Calculated properties

With r2SCAN+rVV10, we obtain for Sn2ZnSiO5 (space group P21) a mean atomic volume of 15.2 Å3/atom.

With r2SCAN+rVV10, we obtain for Bi8Rh3Co (space group P1) a net spin moment of 0.00 μB per atom.

Calculations on 1T-Sc2CCl2 (space group P-3m1) with HSE06 yield a calculated VBM–CBM gap of 1.67 eV.

Calculations on the (110) surface of lithium orthoarsenate (Li3AsO4) (space group Pmn21) with r2SCAN yield a surface energy per unit area of 0.55 J/m².